Calculated properties

Calculations on CaMgAuIn (space group C2/m) with r2SCAN yield a volume-normalised absorption cross-section of a small spherical particle in water over 400–700 nm of 16 μm²/μm³ and a volume-normalised absorption cross-section of a small spherical particle in water over 700–1350 nm of 5.4 μm²/μm³.